| compound | symmetry | case | method | remark | result |
|---|---|---|---|---|---|
| t-Hf0.5Zr0.5O2 (101) slab in vacuum (P42/nmc, 6 cation layers) | - | indexed on a 3.6 × 3.6 × 5.2 Å cell, Hf and Zr in alternate planes, 1×2 cell, bare, doped with 1 Si for Hf per 90 Å² cell, dopants in the middle layers | r2SCAN+rVV10 | not checked against measurements; the k-mesh can miss a band edge | ionisation energy (face with the higher vacuum level before doping) 7.23 eV; ionisation energy (face with the lower vacuum level before doping) 7.22 eV; electron affinity (face with the higher vacuum level before doping) 2.77 eV; electron affinity (face with the lower vacuum level before doping) 2.76 eV; theoretical band gap (counting any surface states) 4.46 eV |
| zinc-blende GaAs | F-43m | O on As's site next to interstitial H, charge +2, Cs symmetry, local vibrational mode: the 4th highest of 5 | r2SCAN | - | harmonic wavenumber 347 cm-1; harmonic wavenumber (D in place of the defect's H) 340 cm-1; harmonic wavenumber (¹⁸O in place of ¹⁶O at the defect's O) 330 cm-1 |